Calculated properties

Li$_{3}$FePtO$_{5}$ (P2$_{1}$/m) by r2SCAN+U => net spin moment 0.00 Bohr magnetons per atom
LiEu$_{2}$CuSb$_{2}$ (Pmmn) by r2SCAN => net spin moment 2.33 Bohr magnetons per atom
RbTa(BO$_{3}$)$_{2}$ (R-3) by r2SCAN => net spin moment 0.00 Bohr magnetons per atom
ZnIn2P2 (Cm) by r2SCAN+rVV10 => net spin moment 0.00 Bohr magnetons per atom
Sr2RuTaO6 (C2/m) by r2SCAN => net spin moment 0.10 Bohr magnetons per atom
NaZnF$_{3}$ (R3) by r2SCAN => net spin moment 0.00 Bohr magnetons per atom
ScAu$_{8}$ (I4/mmm) by r2SCAN => net spin moment 0.00 Bohr magnetons per atom
BaIn2O2S2 (P-3m1) by r2SCAN => net spin moment 0.00 Bohr magnetons per atom
Sr$_{3}$CoO$_{3}$I$_{2}$ (P-6m2) by r2SCAN+U (remark: the magnetic order is undecided) => net spin moment 0.33 Bohr magnetons per atom
KLaW$_{2}$O$_{8}$ (I-4) by r2SCAN => net spin moment 0.00 Bohr magnetons per atom
Rb$_{3}$AuSn$_{2}$O$_{3}$ (P-3m1) by vdW-DF3-opt2 => net spin moment 0.00 Bohr magnetons per atom
Mn$_{3}$TeO$_{6}$ (R-3) by r2SCAN+rVV10 => net spin moment 0.00 Bohr magnetons per atom
MnFeSiO$_{4}$ (Cmc2$_{1}$) by r2SCAN+U (remark: the magnetic order is undecided) => net spin moment 0.57 Bohr magnetons per atom
RaLaMn$_{2}$O$_{5}$ (Pmc2$_{1}$) by r2SCAN => net spin moment 0.00 Bohr magnetons per atom
ThNiAsN (P4/nmm) by r2SCAN => net spin moment 0.00 Bohr magnetons per atom
CsKNaAs (F-43m) by r2SCAN => net spin moment 0.00 Bohr magnetons per atom
LiMnCoNi (F-43m) by PBE => net spin moment 0.81 Bohr magnetons per atom
RbLaF$_{4}$ (I4$_{1}$/amd) by r2SCAN => net spin moment 0.00 Bohr magnetons per atom
BaThPb$_{2}$ (Fm-3m) by r2SCAN+rVV10 => net spin moment 0.00 Bohr magnetons per atom
GdRhP (I4$_{1}$md) by r2SCAN (remark: the magnetic order is undecided) => net spin moment 0.00 Bohr magnetons per atom
Na2SnS3 (C2/m) by PBE => net spin moment 0.00 Bohr magnetons per atom
ScMnSi (P-62m) by PBE => net spin moment 0.69 Bohr magnetons per atom
Sr$_{3}$Lu$_{8}$CdO$_{16}$ (Pm) by HSE06 => net spin moment 0.00 Bohr magnetons per atom
AlCr$_{2}$SeCl$_{5}$ (Cm) by r2SCAN+rVV10 => net spin moment 0.89 Bohr magnetons per atom
Ti$_{2}$VO$_{5}$ (C2/c) by r2SCAN+U => net spin moment 0.00 Bohr magnetons per atom
ScBC$_{3}$ (Pbam) by PBE => net spin moment 0.00 Bohr magnetons per atom
SrFeO$_{4}$ (I4$_{1}$/amd) by PBE => net spin moment 0.00 Bohr magnetons per atom
K$_{2}$FeO$_{3}$ (P2$_{1}$/c) by r2SCAN+U => net spin moment 0.00 Bohr magnetons per atom
LuThNbO$_{6}$ (Imm2) by r2SCAN => net spin moment 0.00 Bohr magnetons per atom
Tm$_{2}$Pd$_{4}$SnSb (R-3m) by PBE (remark: 4f moments left out) => net spin moment 0.00 Bohr magnetons per atom
ThPtSn (P63mc) by r2SCAN => net spin moment 0.00 Bohr magnetons per atom
ordered K$_{1.5}$Na$_{0.5}$WTcO$_{6}$ (P6$_{3}$/mmc) by r2SCAN+rVV10 => net spin moment 0.00 Bohr magnetons per atom